Calculated properties

V3C2 (Cmcm) by rev-vdW-DF2 (remark: doubtful: it includes the strain energy of another functional's geometry) -> E_form -0.59 eV atom⁻¹
lead zinc sulfide PbZn₄S₅ (I4/mmm, no. 139) by r2SCAN -> R(589 nm) 36.75 %, n at 589 nm 3.983, optical extinction coefficient at a wavelength of 589 nm 0.599, n at 193 nm 1.656, optical extinction coefficient at a wavelength of 193 nm 2.091